First-principles data

PbIn2S4 (Pnma)
functional: r2SCAN
3p orbital population per S atom (occupied states): 4.7
mean energy of the filled sulfur 3p states measured from the valence band edge: -2.08 eV

NiPdSi (P-62m)
functional: r2SCAN
optical absorption per unit volume of a small spherical particle in water between 400 and 700 nm: 15 μm²/μm³
optical absorption per unit volume of a small spherical particle in water between 700 and 1350 nm: 4.2 μm²/μm³

La5Au3Al17 (I4mm)
functional: r2SCAN
cell volume per atom: 21.0 A^3/atom

ZnMnSnO4 (P4_122)
functional: r²SCAN+U
slope of E_g versus pressure: 11.3 meV/GPa
computed bandgap volume deformation potential α_V: -1.75 eV
computed direct-gap volume deformation potential a_V: -1.60 eV
logarithmic volume derivative of the magnetic moment: 0.10
bulk modulus B: 154 GPa

Mn2AsO6 (P321)
functional: r²SCAN+U
shortest As–O bond length: 1.81 Å
shortest Mn–O bond length: 1.87 Å

ordered Ba0.5Sr0.5InSn (P6_3/mmc)
functional: r2SCAN
optical absorption per unit volume of a small spherical particle in water between 400 and 700 nm: 13 μm²/μm³
optical absorption per unit volume of a small spherical particle in water between 700 and 1350 nm: 2.5 μm²/μm³

AgRuCl6 (R-3)
functional: r2SCAN
4d orbital population per Ag atom (occupied states): 9.8
mean energy of the filled silver 4d states measured from the valence band edge: -2.20 eV
4d orbital population per Ru atom (occupied states): 6.1
mean energy of the filled ruthenium 4d states measured from the valence band edge: -3.77 eV
3p orbital population per Cl atom (occupied states): 5.3
mean energy of the filled chlorine 3p states measured from the valence band edge: -2.37 eV

C17H15NO (P-1)
functional: r²SCAN+rVV10
EFG V_zz (O): -14.1 ×10²¹ V/m²
EFG asymmetry parameter η at the O site: 0.30
magnitude of e²qQ/h at the O site: 8.71 MHz
highest O NQR frequency: 2.57 MHz
EFG V_zz (N): -5.55 ×10²¹ V/m²
EFG asymmetry parameter η at the N site: 0.38